Simulation summary

Task: estimate the DFT-PBE result for HfZrTi2Si4 (Pm).
Answer: E_form -0.8 eV/atom